DFT results

Crystal, Space group, Case, Theory, H₂O adsorption energy (r2SCAN) [eV], NH₃ adsorption energy (r2SCAN) [eV], ΔE_ad(H₂O) − ΔE_ad(NH₃) from DFT with r²SCAN [eV]
CoGePr, P4/nmm, (001) face, r2SCAN, -0.65, -0.60, -0.047
MoSn2, P6222, "(0001) surface, slab: large", r2SCAN, -0.29, -0.51, 0.225